Calculated properties

HSE gives the (100) surface plane of Y₄N₃ (space group No. 139) (7.3 Å slab) a D(E) averaged from about 0.2 eV below to about 0.2 eV above EF of 0.360 states/eV per atom.
HSE predicts that the (110) surface plane of AgAuSc (space group No. 123) (9.9 Å slab) has a D(E) averaged from about 0.2 eV below to about 0.2 eV above EF of 0.473 states/eV per atom.
rev-vdW-DF2 gives the (100) surface plane of InPt₂SrSb (space group No. 11) (9.4 Å slab) a D(E) averaged from about 0.2 eV below to about 0.2 eV above EF of 0.497 states/eV per atom.
r²SCAN predicts that Heusler SnMnNi₂ (space group No. 225) has a D(E) averaged from about 0.2 eV below to about 0.2 eV above EF of 0.502 states/eV per atom, an avg. Fermi velocity vF of 5.717 10⁵ m/s, an electron spin polarization in an energy window around EF of -23.16 % and a largest local spin magnetic moment μ_spin of 3.834 μB.